| Compound | Space group | Theory | Result |
|---|---|---|---|
| Ga₃ZnSc₃Ge₂ | P-62m | DFT-r2SCAN | Im ε_inter at ħω = 3 eV 21; Im ε_inter at ħω = 5 eV 8.3 |
| NiAu2Zn4 | I4/mmm | DFT-r2SCAN | Im ε_inter at ħω = 3 eV 6.6; Im ε_inter at ħω = 5 eV 5.5 |
| Y2Al2Sn | P4/mbm | DFT-r2SCAN | Im ε_inter at ħω = 0.5 eV 52; Im ε_inter at ħω = 0.75 eV 47; Im ε_inter at ħω = 1 eV 52; Im ε_inter at ħω = 1.25 eV 41; Im ε_inter at ħω = 1.5 eV 25; Im ε_inter at ħω = 2 eV 23 |
| Pt₄B | R-3m | DFT-r2SCAN | Im ε_inter at ħω = 0.5 eV 113; Im ε_inter at ħω = 0.75 eV 77; Im ε_inter at ħω = 1 eV 43; Im ε_inter at ħω = 1.25 eV 29; Im ε_inter at ħω = 1.5 eV 21; Im ε_inter at ħω = 2 eV 14 |